DFT results

With HSE06, as a correction to r2SCAN, we obtain for the BaLa2O4(100) surface (space group #227) an ionization energy (HSE06) of 4.70 eV and an EA (HSE06) of -0.14 eV.
Calculations on the (001) surface of VO(AsO4) (space group P4/n) with HSE06, as a correction to r2SCAN+rVV10 yield an ionization energy (HSE06) of 9.22 eV.
With HSE06, as a correction to r2SCAN+rVV10, we obtain for the K2MgZnAs2(100) surface (space group #115) (remark: about 0.3 eV more on a face of like energy) an ionization energy (HSE06) of 3.29 eV and an EA (HSE06) of 1.78 eV.
With HSE06, as a correction to r2SCAN+rVV10, we obtain for the (001) surface of (NH4)2ThW6(S2)6(S6)S2Br8Cl6 (space group P-1) an ionization energy (HSE06) of 5.30 eV and an EA (HSE06) of 2.28 eV.